Computed values

HISS gives the Si–W complex (Si_Hf–W_Hf) in baddeleyite-type hafnium(IV) oxide (total magnetic moment 2 μB for q = -2 and 1 μB for q = -3, metastable configuration at q = -2) (remark: the pair isn't bound at some charges; such values missed their lab check) an optical ionization energy (vertical) for electron detrapping from charge -3 of 1.32 eV.
HISS predicts that Cr at the Ti position in rutile (titanium(IV) oxide) (N↑ − N↓ equivalent to 1 μB at q = +1 and 2 μB at q = 0) (remark: depends on the cell's size; the host also self-traps holes; such values missed their lab check) has a vertical valence-band-to-defect transition energy, initial charge +1 of 2.01 eV.
hybrid DFT (HSE06) predicts that Bi at the Al position in α-aluminum(III) oxide (R-3c) (N↑ − N↓ equivalent to 0 μB at q = 0 and 1 μB at q = -1) (remark: such energies were too low in their lab check) has an optical ionization energy (vertical) for electron detrapping from charge -1 of 2.61 eV and a vertical photoluminescence energy for hole capture at charge -1 of 5.50 eV.
hybrid DFT (HSE06) predicts that the H–O complex (H_i–O_i) in cubic diindium trioxide (N↑ − N↓ equivalent to 1 μB at q = 0 and 0 μB at q = -1) (remark: one charge is never the lowest (negative U); such energies were too low in their lab check) has an optical ionization energy (vertical) for electron detrapping from charge -1 of 2.11 eV.
DD-r²SCAN gives Pd at the In position in indium monophosphide (InP) (N↑ − N↓ equivalent to 2 μB at q = -1 and 1 μB at q = -2) (remark: the spin is unsure; such values missed their lab check) an optical ionization energy (vertical) for electron detrapping from charge -2 of 0.35 eV, a vertical photoluminescence energy for hole capture at charge -2 of 1.13 eV and a vertical valence-band-to-defect transition energy, initial charge -1 of 1.46 eV.
DFT (r2SCAN) predicts that Cu on Zn's site next to a vacancy of O in wurtzite ZnO (P63mc) (net spin 1 μB at charge 0 and 0 μB at charge -1) (remark: one charge is never the lowest (negative U); such energies were too low in their lab check) has an optical ionization energy (vertical) for electron detrapping from charge -1 of 1.04 eV and a vertical photoluminescence energy for hole capture at charge -1 of 0.22 eV.
DFT (r2SCAN) gives Fe at the La position in A-type lanthanum sesquioxide (N↑ − N↓ equivalent to 4 μB at q = -1 and 3 μB at q = -2) (remark: it has rearranged away from the named sites; such energies were too low in their lab check) an optical ionization energy (vertical) for electron detrapping from charge -2 of 2.28 eV.
DFT (r2SCAN) predicts that a vacancy on the O sublattice in wurtzite beryllium monoxide (N↑ − N↓ equivalent to 1 μB at q = -1 and 0 μB at q = -2) (remark: one charge is never the lowest (negative U); such energies were too low in their lab check) has an optical ionization energy (vertical) for electron detrapping from charge -2 of 2.86 eV and a vertical photoluminescence energy for hole capture at charge -2 of 5.70 eV.